{"compound": "(010) monoclinic GeNiPdSi surface", "space_group": "P2₁/m, #11", "system": "slab thickness = 3.4 Å", "method": "DFT-PBE", "work function [eV]": 4.62}